Computed values

a-HfO2 (6.7 OH/nm²), reaction [C3H3N2]H* + Hf(NMe2)4 → [C3H3N2]Hf(NMe2)3* + HNMe2 (Hf(NMe2)4 = tetrakis(dimethylamido)hafnium) at a full inhibitor layer of imidazole (bound by imidazole + OH* → C3H3N2* + H2O; 3.3 per nm²), surface cell area 1.19 nm², p = 10 Pa; transition-state theory on r2SCAN+rVV10 (remark: not checked against measurements; one patch of a glass that a learned potential made; with estimated vibrations); base-10 logarithm of the per-site net rate in s⁻¹ at 150 °C, assuming no competing reactions: 4.1; base-10 logarithm of the per-site net rate in s⁻¹ at 250 °C, assuming no competing reactions: 4.0; base-10 logarithm of the per-site net rate in s⁻¹ at 350 °C, assuming no competing reactions: 3.2